Computed values

Formula & Symmetry & Case & Functional & Remark & Maximum zone-center phonon frequency (no LO-TO splitting) [1/cm] \\
\hline
CuAu-ordered GaAs$_{0.5}$Sb$_{0.5}$ & #115 & - & DFT-PBEsol & without LO-TO splitting & 238 \\
ordered In$_{0.5}$Ga$_{0.5}$As$_{0.75}$Sb$_{0.25}$ & #38 & on the lattice of In2Ga2P3Sb & PET-MAD-S 1.6 (machine-learned potential) & without LO-TO splitting & 262 \\
SnGe5P6 & Cm & - & rVV10 & without LO-TO splitting & 345 \\
ordered In$_{0.5}$Al$_{0.5}$P$_{0.75}$As$_{0.25}$ & #115 & on the lattice of In2Ga2P3As & DFT-PBEsol & without LO-TO splitting & 416 \\
FeCu2Ga4 & I4/mmm & - & DFT-r2SCAN & without LO-TO splitting & 292 \\
MnNi$_{2}$Al$_{3}$ intermetallic & #123 & - & SOGGA & without LO-TO splitting & 365 \\
SnPt$_{2}$S$_{2}$Se$_{4}$ & #5 & - & rVV10 & without LO-TO splitting & 288 \\
corundum V2O3 & R-3c & +2% biaxial strain in the (11-20) plane, other dimensions held & DFT-r2SCAN & doubtful; without LO-TO splitting & 528 \\
RuCo$_{3}$Al$_{4}$ intermetallic & #123 & - & DFT-r2SCAN & without LO-TO splitting & 430 \\
ZrMo$_{2}$O$_{8}$ (zirconium molybdate) & #12 & +1.12% shear strain between [100] and [010] & HSE06+D3(BJ) & without LO-TO splitting & 1045 \\
AlB2-type titanium diboride & - & - & AM05 & without LO-TO splitting & 909 \\
Hf$_{2}$PtNi intermetallic & #38 & - & SevenNet-0 (machine-learned potential) & without LO-TO splitting & 193 \\
ordered In$_{0.4}$Ga$_{0.2}$Al$_{0.4}$N & #160 & +2% uniaxial strain along [1-100] & DFT-PBEsol & without LO-TO splitting & 804 \\
CaZnAg4 & F-43m & - & MACE-MPA-0 (machine-learned potential) & without LO-TO splitting & 212 \\
MgTiAuPt intermetallic & #216 & - & DFT-PBEsol & without LO-TO splitting & 285 \\
W$_{2}$MoSi$_{2}$C$_{5}$ & #156 & - & DFT-PBEsol & without LO-TO splitting & 774 \\